Within r2SCAN, tetragonal V<sub>4</sub>Co<sub>5</sub>As<sub>5</sub> (I-4) is found to have an electron mass (in the ab plane) of 1.8 m_e and an electron mass (along c) of 0.74 m_e.
triclinic C<sub>22</sub>H<sub>14</sub>N<sub>8</sub>O<sub>14</sub> (P-1) was studied in r²SCAN+rVV10, where its volume equals 9.7 Å³ per atom.
Within r²SCAN+U shifted to the HSE06 gap, Ba2Ti6O13 (C2/m) is found to have a theoretical onset above band gap of 0.08 eV and an onset of direct absorption at 10 per μm of 1.51 eV.
Within r²SCAN+U, trigonal CsMgUBr<sub>6</sub> (P-31c) is found to have an energy above hull of 40 meV/atom and a density of 3.89 g/cm³.
Sc2Pd4Al3 (Cmce) was studied in r2SCAN, where its absorption of a small sphere in water (400 to 700 nm) equals 21 μm²/μm³ and its absorption of a small sphere in water (700 to 1350 nm) equals 5.4 μm²/μm³.
monoclinic CrV<sub>2</sub>O<sub>5</sub> (Cc) was studied in r²SCAN+U, where its volume equals 10.2 Å³ per atom.
Ra4RhCl4 (C2/m) was studied in r²SCAN+rVV10, where its theoretical band gap with spin-orbit coupling equals 0.00 eV.
Within r2SCAN, cubic cobalt distannide (Fm-3m) is found to have a plasma frequency of 5.38 eV, a rms Fermi velocity of 6.07 ×10⁵ m/s and a resistivity times mean free path of 10.8 ×10⁻¹⁶ Ω m².
Zr2Zn16In (R3m) was studied in r2SCAN, where its nearest neighbours (Zn–Zn) equals 2.45 Å, its nearest neighbours (Zn–In) equals 2.67 Å and its nearest neighbours (Zr–Zn) equals 2.92 Å.
Within r2SCAN, orthorhombic Sr<sub>3</sub>Pd<sub>2</sub>Ag<sub>3</sub> (Cmcm) is found to have a mean Bader basin volume (Sr) of 20.6 Å³, a mean Bader basin volume (Pd) of 28.6 Å³ and a mean Bader basin volume (Ag) of 29.1 Å³.
Within r²SCAN+rVV10, monoclinic La<sub>4</sub>GeAs<sub>2</sub>Te (P2/m) is found to have a volume of 30.8 Å³ per atom.
CaIrGaAl3 (Pmma) was studied in r2SCAN, where its resistivity times mean free path along worst axis equals 32.3 ×10⁻¹⁶ Ω m².
orthorhombic SbOF<sub>3</sub> (Cmcm) was studied in r²SCAN+rVV10 shifted to the HSE06 gap, where its refractive index at 589 nm (along a) equals 1.64, its refractive index at 589 nm (along b) equals 1.64 and its refractive index at 589 nm (along c) equals 1.65.
ZrCoAs (Pnma) was studied in r2SCAN (remark: With all its spins parallel, the crystal lies 2.0 meV per spin above this order in r2SCAN, which is far less than in the model. So its spins don't follow the model, and none of these values can be relied on), where its Curie Weiss temperature equals -65 K.
MnPd2Pt5 (I4/mmm) was studied in r2SCAN, where its plasma frequency equals 5.37 eV, its rms Fermi velocity equals 4.22 ×10⁵ m/s, its resistivity times mean free path equals 8.68 ×10⁻¹⁶ Ω m², its lowest plasma frequency equals 4.37 eV, its highest plasma frequency equals 5.81 eV and its resistivity times mean free path along best axis equals 7.58 ×10⁻¹⁶ Ω m².
tetragonal Fe<sub>3</sub>Co<sub>5</sub> (I4mm) was studied in r2SCAN, where its absorption of a small sphere in water (400 to 700 nm) equals 15 μm²/μm³ and its absorption of a small sphere in water (700 to 1350 nm) equals 5.5 μm²/μm³.
Ba2GeSi2 (C2/m) was studied in r2SCAN, where its absorption of a small sphere in water (400 to 700 nm) equals 15 μm²/μm³ and its absorption of a small sphere in water (700 to 1350 nm) equals 6.6 μm²/μm³.
trigonal CuAg<sub>4</sub>Ga<sub>7</sub> (P-3m1) was studied in r2SCAN, where its plasma frequency equals 7.38 eV, its rms Fermi velocity equals 10.5 ×10⁵ m/s, its resistivity times mean free path equals 9.94 ×10⁻¹⁶ Ω m², its lowest plasma frequency equals 5.81 eV, its highest plasma frequency equals 8.05 eV and its resistivity times mean free path along best axis equals 8.43 ×10⁻¹⁶ Ω m².
Within r2SCAN, tetragonal Ca<sub>2</sub>IrSi<sub>2</sub> (P4/mbm) is found to have an interband ε2 (0.5 eV) of 11, an interband ε2 (0.75 eV) of 7.6, an interband ε2 (1 eV) of 19, an interband ε2 (1.25 eV) of 20, an interband ε2 (1.5 eV) of 11 and an interband ε2 (2 eV) of 13.
TiTa (P4/nmm) was studied in r2SCAN, where its nearest neighbours (Ta–Ta) equals 2.83 Å and its nearest neighbours (Ti–Ta) equals 2.85 Å.
monoclinic BaYAlS<sub>4</sub> (P2<sub>1</sub>/m) was studied in HSE06, where its theoretical least direct gap equals 2.93 eV and its theoretical band gap with spin-orbit coupling equals 2.73 eV.
Within r²SCAN+rVV10, grumiplucite (Bi<sub>2</sub>HgS<sub>4</sub>) is found to have a gap slope with pressure of -124 meV/GPa, a theoretical gap slope with log volume of 4.48 eV, a theoretical least direct gap slope with log volume of 4.48 eV and a hydrostatic bulk modulus of 36.1 GPa.
monoclinic ordered Ba<sub>2</sub>AsI<sub>0.5</sub>Br<sub>0.5</sub> (P2/m) was studied in r²SCAN + SOC, where its valence spin splitting equals 0.00 meV, its valence spin splitting coefficient α equals 0.00 eV Å, its conduction spin splitting equals 0.00 meV and its conduction spin splitting coefficient α equals 0.00 eV Å.
monoclinic Y<sub>2</sub>Ni<sub>2</sub>Cu (C2/c) was studied in r2SCAN, where its absorption of a small sphere in water (400 to 700 nm) equals 16 μm²/μm³ and its absorption of a small sphere in water (700 to 1350 nm) equals 5.1 μm²/μm³.